Computed values

Task: estimate the MACE-MPA-0 (machine-learned potential) result for the (10-10) face of Pb3SeTe2 (space group P-3m1) (7.8 Å thick film).
Answer: surface energy 0.3 J/m²